r²SCAN-D4/SMD//B3LYP-D4 with 12 explicit outer waters run on ionization equilibrium [MnCl(H2O)5]⁺ ⇌ H⁺ + [MnCl(OH)(H2O)4] in aqueous media (remark: the same calculation in ωB97M-V/SMD missed its lab check; the method's mean absolute error on like measurements is 2.6 log units) finished: acid dissociation exponent at 25 °C = 7.4
ωB97M-V/SMD//B3LYP-D4 with 12 explicit outer waters run on the aqueous equilibrium [VO2(H2O)4]⁺ ⇌ [VO(OH)3] + 2 H2O + H⁺ (remark: this method missed its lab check; the method's mean absolute error on like measurements is 1.6 log units) finished: acid dissociation exponent at 25 °C = 1.1, standard Gibbs energy of reaction (Δ_rG°) at 25 °C = 6.1 kJ mol⁻¹
PBE0-D3(BJ)/SMD//B3LYP-D4 with no outer waters and a literature proton hydration energy run on deprotonation of [Ga(CH3N5)(OH)(H2O)4]²⁺ in water to give [Ga(CH3N5)(OH)2(H2O)3]⁺ and H⁺, ligand, in any protonation state: 5-aminotetrazolate (remark: the same calculation in ωB97M-V/SMD missed its lab check; the method's mean absolute error on like measurements is 4.1 log units) finished: acid dissociation exponent at 25 °C = 3.8
PBE0-D3(BJ)/SMD//B3LYP-D4 with 12 explicit outer waters run on reaction [Fe(OH)2(H2O)4] ⇌ [Fe(OH)3(H2O)]⁻ + 2 H2O + H⁺ in aqueous solution (remark: the same calculation in ωB97M-V/SMD missed its lab check; the method's mean absolute error on like measurements is 2.2 log units) finished: acid dissociation exponent at 25 °C = 10.1